According to DD-r2SCAN, the (v_O–Sr_Hf) defect complex in ferroelectric orthorhombic hafnia (most stable configuration of each charge state) (remark: not checked against measurements) has a (-/2-) thermodynamic transition level above the valence band edge of 5.42 eV, a rate of change with pressure of ET − EV for the (-1/-2) level of 11 meV/GPa and a rate of change with pressure of EC − ET for the (-1/-2) level of 1 meV/GPa.

According to RPBE ΔSCF on r2SCAN+rVV10 geometries, a C atom (bonded to 3 H and Si; one of 3 alike) of intact adsorbed SiMe3(OH) on Cu(111) (clean surface) (surface concentration Γ = 1.14 nm⁻²) (remark: not checked against measurements; the hole is probably overscreened in this small cell) has a core-level C 1s binding-energy shift (relative to C bonded to 3 H and Si in gaseous SiMe3(OH), after adding the adsorbate-free surface's work function) of -0.89 eV.

According to optB86b-vdW on r2SCAN geometries, Fe on Rh's site in RhAl (Pm-3m) (rich limits set by the pure elements or spontaneous vacancies, ignoring other compounds) (remark: not checked against measurements) has a heat of solution of bulk iron at the Rh-rich limit of 1.09 eV and a heat of solution of bulk iron at the Al-rich limit of -0.64 eV.

According to DD-r2SCAN, the (H_i–Mg_Hf) defect complex in ordered Hf0.5Zr0.5O2 (Pc, monoclinic) (N↑ − N↓ equivalent to 1 μB at q = -2 and 0 μB at q = -3) (remark: one charge is never the lowest (negative U); the pair isn't bound at some charges) has a mass-weighted structural difference ΔQ = (Σ mi ΔR_i²)^½ between charge states -2 and -3 of 5.50 amu^½ Å and a maximum atomic displacement between charge states -2 and -3 of 0.77 Å.

At the LAK + Landauer transport level, the Si-doped (21-31) twin boundary in hcp Ru (occupying Ru lattice sites, 1.07 solutes per nm²) (remark: the same calculation in r2SCAN missed its lab check on pure metals' clean boundaries; may not be converged) shows a ΔRA relative to the clean boundary of 0.075 fΩ m², a RA of 0.853 fΩ m², an electron reflection coefficient R (mean) of 56.5 % and a Landauer conductance per unit area of 0.6618 ×10¹⁵ S/m².

At the level of a mean-field microkinetic model on rev-vdW-DF2 (worse than guessing on published processes), MoI4/SiCl4/H2 thermal ALD of MoSi2 on Mo/Si-terminated tetragonal MoSi2(110) (doses: 10 Pa for 2 s then 100 Pa for 10 s then 100 Pa for 10 s, with 5 s purges) (remark: this model missed its lab check; growth from the precursor alone may be false; self-limited growth, off the film's composition; the outcome rests on a by-product's vapour pressure, which is very unsure) shows a net Mo GPC at 400 °C of 2.5 atoms/nm² and a net Si GPC at 400 °C of 0.31 atoms/nm².

According to HISS, vanadium substituting for Ga in monoclinic gallium(III) oxide (Ga site in a shell of 4 O, mean radius 1.84 Å, charge states +2 and +1 with net moments of 0 μB and 1 μB respectively, the +1 state being metastable) (remark: the host also self-traps holes; such barriers missed their lab check, and real ones can be far lower) has a classical hole capture barrier at charge +1 from the configuration coordinate diagram of 0.10 eV and a Marcus barrier height for hole trapping at the defect with charge +1 of 0.08 eV.

At the r²SCAN level, one impact of a neutral 25 eV Ar atom on single-layer WS2 (polar angle 0°, aim offset 0.1 Å from the middle of the largest open gap between the top atoms, incoming line 1.73 Å from S (top) and 1.87 Å from S (top), 0 K substrate, at the moment the projectile feels the largest force) (remark: not checked against measurements; one trajectory, not a mean) shows an E_pot − E_pot(slab at rest, projectile at ∞) of 11.30 eV.

At the HSE level, a •N≡Ga2Al center near the SiO2 interface with polar Al0.25Ga0.75N surfaces (0.8 Å into the Al0.25Ga0.75N from interface 2, the N face, (000-1), of Al0.25Ga0.75N against SiO2, total charge 0, reaction: N-H + H′2 → N-H′ + HH′) (remark: one path at one site in one model; not checked against measurements) shows an IS energy vs. isolated neutral passivated site + H2(g) of 0.01 eV, a transition-state energy ETS referenced to the isolated neutral passivated dangling bond and H2(g) of 2.25 eV and an energy of the final configuration relative to an isolated uncharged passivated centre and one H2 molecule in vacuum of 0.01 eV.

According to rev-vdW-DF2, AlH(CH3)2 adsorbed on I-precovered (6.4 nm⁻²) Al-terminated Al3Ti(110) (lateral cell area: 1.4 nm²) (remark: the surface itself rearranges; the layer rearranges into a lower form than its reference; an adsorbed state may be short-lived; the layer has a lower arrangement that the search missed) has a minimum adsorbate–surface H–Al distance of 1.76 Å, an Al-C bond length of the adsorbed species of 1.96 Å and an Al-H bond length of the adsorbed species of 1.74 Å.

At the r2SCAN+rVV10 level, single Hf atom on freestanding 1H-WSe2 monolayer with two adjacent Se vacancies in the top Se layer (adsorption minimum, atom coming from beneath the sheet) shows a QB(Hf) of 1.52 e, a Hirshfeld spin population of Hf, N↑ − N↓ of 0.00 μ_B, a net spin magnetization of 0.0 μ_B, a nearest-neighbour Hf–Se distance of 2.41 Å and a nearest-neighbour Hf–W distance of 2.62 Å.

At the rev-vdW-DF2 level, BH2* on I-precovered Mo(110), 6.2 I nm⁻² (lateral cell area: 1.12 nm²) shows a minimum adsorbate–surface B–Mo distance of 2.19 Å, a minimum adsorbate–surface H–Mo distance of 1.86 Å and a longest intra-adsorbate B-H bond length of 1.31 Å.